DFT results

Compound	Space group	Case	Theory	Result
beta-BaZn₂As₂	I4/mmm	(1 0 1) slab, terminated by As over Zn	r2SCAN meta-GGA	Δz of surface As (positive away from the slab center) 0.00 Å
AgMgInSe₃	Cm	(0 1 0) slab, terminated by AgMgInSe₃ over AgMgInSe₃	r2SCAN+rVV10	Δz of surface In (positive away from the slab center) -0.54 Å; Δz of surface Ag (positive away from the slab center) -0.66 Å; Δz of surface Mg (positive away from the slab center) -0.51 Å
Y₂MnO₄(AsO₄)	I4̄m2	(1 0 0) slab, terminated by 2 O over Y₂MnO₄As	r2SCAN+U	Δz of surface O (positive away from the slab center) -0.01 Å
CaCu₄In	F4̄3m	(1 0 0) slab, terminated by half a plane of Ca over 2 Cu	r2SCAN meta-GGA	Δz of surface Ca (positive away from the slab center) -0.02 Å
TiTa₂C₃	Immm	(1 0 3) slab, terminated by TiTa₂C₃ over TiTa₂C₃	r2SCAN meta-GGA	Δz of surface C (positive away from the slab center) 0.03 Å; Δz of surface Ta (positive away from the slab center) -0.12 Å; Δz of surface Ti (positive away from the slab center) -0.11 Å
Ba₂LaTaO₆	P2₁/c	(0 1 0) slab, terminated by O over O and Ba₂LaTaO₂	r2SCAN meta-GGA	Δz of surface O (positive away from the slab center) -0.53 Å
La₃SnO₆	R3̄	(0001) slab, terminated by half a plane of Sn over 3 O	r2SCAN meta-GGA	Δz of surface Sn (positive away from the slab center) 0.13 Å
beta-K2SO4-type Rb₂CoCl₄	-	(0 0 1) slab, terminated by Rb over 2 Cl	r2SCAN+U+rVV10	Δz of surface Rb (positive away from the slab center) -0.08 Å
LaMnSi	P4/nmm	(0 0 1) slab, terminated by La over Si	r2SCAN meta-GGA	Δz of surface La (positive away from the slab center) -0.07 Å
wolframite-type NiMoO₄	-	(0 1 0) slab, terminated by 2 O over Ni	r2SCAN+U	Δz of surface O (positive away from the slab center) 0.01 Å
6H-ZnSe	-	(101̄0) slab, terminated by ZnSe over ZnSe	r2SCAN meta-GGA	Δz of surface Se (positive away from the slab center) 0.23 Å
RbSbBrF₃	P1̄	(0 1 0) slab, terminated by F over Rb	r2SCAN meta-GGA	Δz of surface F (positive away from the slab center) -0.10 Å
monoclinic Nb6C5	C2/m	(131) surface, ending in Nb6C5 over Nb6C5	r2SCAN meta-GGA	Δz of surface C (positive away from the slab center) 0.07 Å
La₄MnSe₇	Cm	(0 1 0) slab, terminated by La₄MnSe₇ over La₄MnSe₇	r2SCAN+rVV10	Δz of surface Mn (positive away from the slab center) -0.69 Å
Ba₈AgBi₅	I4̄	(1 0 0) slab, terminated by half a plane of AgBi over 2 Ba	r2SCAN+rVV10	Δz of surface Ag (positive away from the slab center) -0.25 Å; Δz of surface Bi (positive away from the slab center) 0.01 Å
HfS₂	R3̄m	(0001) slab, terminated by S over Hf, S and S	r2SCAN+rVV10	Δz of surface S (positive away from the slab center) 0.00 Å
BaTaF₇	Pa3̄	(1 0 0) slab, terminated by F over F, F (out of TaF), F, Ta (out of TaF) and F	r2SCAN meta-GGA	Δz of surface F (positive away from the slab center) -0.11 Å
Cu₃PSe₂S₂	Pmn2₁	(1 1 0) slab, terminated by Cu over Se	r2SCAN meta-GGA	Δz of surface Cu (positive away from the slab center) -0.76 Å
C₃H₉AsN₆O₄	P1̄	(1 1̄ 1) slab, terminated by H over O	r2SCAN+rVV10	Δz of surface H (positive away from the slab center) 0.07 Å
YCo4B	P6/mmm	(10-11) surface, ending in half a plane of Y over Co	r2SCAN meta-GGA	Δz of surface Y (positive away from the slab center) -0.03 Å
Gd₂MoO₆	C2/c	(1 0 0) slab, terminated by O over O and Gd	r2SCAN meta-GGA	Δz of surface O (positive away from the slab center) 0.01 Å
A-type La₂O₃	-	(101̄0) slab, terminated by half a plane of O over LaO	r2SCAN meta-GGA	Δz of surface O (positive away from the slab center) -0.65 Å
SmBr₃	Cmcm	(0 0 1) slab, terminated by Br over SmBr	r2SCAN+rVV10	Δz of surface Br (positive away from the slab center) 0.09 Å
La₂CrN₄	Pnma	(1 0 1) slab, terminated by 2 N over La	r2SCAN meta-GGA	Δz of surface N (positive away from the slab center) -0.18 Å
BiRhS	P2₁3	(1 0 0) slab, terminated by BiS over Rh	r2SCAN meta-GGA	Δz of surface S (positive away from the slab center) -0.17 Å; Δz of surface Bi (positive away from the slab center) 0.04 Å
AgCu2SbS4	I-42m	(101) surface, ending in half a plane of Ag over S	r2SCAN meta-GGA	Δz of surface Ag (positive away from the slab center) -0.95 Å
LaAuZn₃	Cmcm	(1 1 0) slab, terminated by Au over La	r2SCAN meta-GGA	Δz of surface Au (positive away from the slab center) -0.55 Å
Sr₂YAlS₅	Cmc2₁	(1 0 0) slab, terminated by Sr₂YAlS₅ over Sr₂YAlS₅	r2SCAN meta-GGA	Δz of surface Al (positive away from the slab center) -0.41 Å; Δz of surface Y (positive away from the slab center) -0.25 Å; Δz of surface Sr (positive away from the slab center) -0.25 Å
CuAu-I ordered InGaAs2	P-4m2	(001) surface, ending in half a plane of In over As	r2SCAN+rVV10	Δz of surface In (positive away from the slab center) -1.14 Å
Cu₆SnWS₈	F4̄3m	(1 1 0) slab, terminated by half a plane of Cu₄S₄ over Cu₂SnWS₄	r2SCAN meta-GGA	Δz of surface Cu (positive away from the slab center) -0.42 Å
Ba₄Si₃Br₂	P2₁/c	(1 0 0) slab, terminated by Br over Br and Ba	r2SCAN+rVV10	Δz of surface Br (positive away from the slab center) -0.28 Å
ScB₂C₂	Pbam	(1 0 0) slab, terminated by C over C, ScB and B	r2SCAN meta-GGA	Δz of surface C (positive away from the slab center) -1.25 Å